rev-vdW-DF2 on r2SCAN+rVV10 geometries run on single Zr atom on a freestanding h-BN sheet, one layer thick, with one N atom removed (remark: not checked against measurements; a trap on the path costs more to leave) finished: permeation barrier through the sheet from the upper side, relative to the adsorption site where the atom lands = 3.10 eV, penetration barrier from below, relative to the landing site = 3.10 eV
HSE06+rVV10 on r2SCAN+rVV10 geometries run on single Ta atom on freestanding pristine monolayer 1H-WS2 (remark: not checked against measurements; a trap on the path costs more to leave; assumes that the spin changes freely) finished: penetration barrier through the sheet from the landing site = 1.57 eV
HSE06+rVV10 on r2SCAN+rVV10 geometries run on one Bi atom on free-standing monolayer 1H-MoTe2 with one Mo vacancy (remark: not checked against measurements; a trap on the path costs more to leave; leaving the opening costs more) finished: penetration barrier through the sheet from the landing site = 1.11 eV
r2SCAN+rVV10 run on one Al atom on free-standing graphene with a single C vacancy under 2% biaxial tensile strain (remark: not checked against measurements; leaving the opening costs more) finished: penetration barrier through the sheet from the landing site = 0.56 eV
RPBE on r2SCAN+rVV10 geometries run on one Sb atom on a free-standing 1H-MoS2 sheet with an isolated Mo vacancy (remark: not checked against measurements; a trap on the path costs more to leave; assumes that the spin changes freely; leaving the opening costs more) finished: penetration barrier through the sheet from the landing site = 1.44 eV
rev-vdW-DF2 on r2SCAN+rVV10 geometries run on single Li atom on freestanding 1H-MoS2 monolayer with one S vacancy in the top S layer (remark: not checked against measurements; assumes that the spin changes freely) finished: permeation barrier through the sheet from the upper side, relative to the adsorption site where the atom lands = 5.05 eV, penetration barrier from below, relative to the landing site = 4.95 eV
RPBE on r2SCAN+rVV10 geometries run on single Pt atom on suspended single-layer 1T-HfS2 with one V_S in the top face (remark: not checked against measurements) finished: permeation barrier through the sheet from the upper side, relative to the adsorption site where the atom lands = 3.15 eV, penetration barrier from below, relative to the landing site = 1.07 eV
r2SCAN+rVV10 run on Cu adatom on a free-standing 1H-WS2 monolayer with a nearest-neighbour S divacancy in the top layer (remark: not checked against measurements) finished: permeation barrier through the sheet from the upper side, relative to the adsorption site where the atom lands = 4.19 eV, penetration barrier from below, relative to the landing site = 3.02 eV
rev-vdW-DF2 on r2SCAN+rVV10 geometries run on one Mg atom on free-standing monolayer h-BN with a single B vacancy whose 3 rim atoms are replaced by O (remark: not checked against measurements) finished: penetration barrier through the sheet from the landing site = 2.70 eV
rev-vdW-DF2 on r2SCAN+rVV10 geometries run on one Mo atom on free-standing pristine monolayer 1T-HfSe2 (remark: not checked against measurements) finished: penetration barrier through the sheet from the landing site = 1.71 eV
r2SCAN+rVV10 run on one Si atom on free-standing graphene with a single C vacancy (remark: r2SCAN+rVV10 missed the one such barrier measured; only between two bound sites, not for getting free) finished: penetration barrier through the sheet from the landing site = 0.72 eV
HSE06+rVV10 on r2SCAN+rVV10 geometries run on one In atom on free-standing monolayer 1H-MoS2 with one S vacancy in the top face, under 4% biaxial tensile strain (remark: not checked against measurements; assumes that the spin changes freely) finished: permeation barrier through the sheet from the upper side, relative to the adsorption site where the atom lands = 4.12 eV, penetration barrier from below, relative to the landing site = 3.74 eV